Ba₂PbTiO₆ in No. 8 by DFT-r2SCAN → net magnetic moment μ 0.0 μB per atom
MnCoAs₂ in No. 164 by DFT-r2SCAN → site magnetic moment (max.) 3.74 μB, volume magnetization μ0M 0.81 T, absolute value of the spin polarization at EF 51 %, ferromagnetic stabilization energy relative to the lowest competing magnetic order 52 meV per magnetic atom
ThSi₂N₄ in No. 62 by DFT-r2SCAN → enthalpy of formation -1.0 eV per atom
SrPbW₂O₈ in No. 82 by r²SCAN+rVV10 → mean atomic volume 15 Å^3/atom
Sr₄MgSiTe₂Se in No. 194 by r²SCAN+rVV10 → K0 41 GPa
ScHfN in R3m by DFT (LDA) → mean atomic volume 14 Å^3/atom
Zn₂₈PdO₃₀ in No. 157 by DFT-r2SCAN → net magnetic moment μ 0.0 μB per atom
Na₂O₂ in No. 64 by DFT-r2SCAN → shear elastic modulus 29 GPa, Young modulus 74 GPa
Sr₂Ca₄Mn₅TiO₁₈ in No. 147 by r²SCAN+U → shear elastic modulus 100 GPa, Young modulus 255 GPa
Mg₃ZnTe₄ in No. 215, interstitial hydrogen by the study of a defect (r²SCAN, against HSE06's band edges) → ΔEf of the defect at midgap under optimal growth conditions for its formation 2.00 eV
Lu6WO12 in R-3 by DFT-HSE06 → calculated energy band gap 4.3 eV
(310)-oriented NbO₂ surface in No. 33 by DFT-r2SCAN → surface energy per unit area 1.3 J/m2
B₂TeO₆ in No. 147 by DFT-r2SCAN → mean atomic volume 11 Å^3/atom
Al2(TeO3)3 in P63/m by DFT-r2SCAN → net magnetic moment μ 0.0 μB per atom
LiNiBi in No. 216 by r²SCAN+rVV10 → density 8.38 g/cm³, energy relative to competing phases 137 meV atom⁻¹, cohesion energy 3.17 eV per atom, density of states at the Fermi energy 0.55 per eV per atom
Mg2CdTeSe2 in Cmc21 by the study of doping limits (r²SCAN+rVV10, against HSE06's band edges) → n-type Fermi-level limit below EC -0.08 eV, p-type doping limit above the VBM 0.13 eV, larger of the n-type and p-type doping limits 0.13 eV
ThSn₂O₄ in No. 139 by DFT-HSE06 → calculated energy band gap 2.0 eV
SrAg₂GeS₄ in No. 23 by DFT-r2SCAN → density 4.62 g/cm³, energy relative to competing phases -25 meV atom⁻¹, cohesion energy 3.78 eV per atom [measured: SrAg2GeS4 (tetragonal, I-42m): density = 4.688 g/cm³ (calculated from X-ray cell)]
InGaTeSe in No. 186 by the study of doping limits (r²SCAN+rVV10, against HSE06's band edges) → p-type doping limit above the VBM -0.73 eV, n-type Fermi-level limit below EC -0.28 eV
orthorhombic BeSiN₂, interstitial hydrogen by BEEF-vdW → H-induced change in net cell magnetic moment (one atom added) 1 μB
Zr₅Nb₃N₈ in No. 229, neutral nitrogen vacancy by DFT-r2SCAN → M_tot(with vacancy) − M_tot(pristine) 0.00 μB
MgZnVO₄ in No. 74 by DFT-r2SCAN → enthalpy of formation -2.5 eV per atom
Li₃Ga₃N₄ in No. 160 by DFT-r2SCAN → mean atomic volume 10 Å^3/atom
Li₂PaI₆ in No. 163 by DFT-HSE06 → calculated energy band gap 3.2 eV